DFT results

* α-AlF3(01-12) at its sixfold site, ligand transfer F* + SiHCl(CH3)2 → Cl* + SiHF(CH3)2, which hands Cl to a top Al atom (originally bonded to 6 F), 1.92 nm² cell: r²SCAN+rVV10 (remark: not checked against measurements) energy of the deepest minimum found relative to the separated reactants -1.71 eV, reaction energy from the most strongly bound state found to the separated products 1.67 eV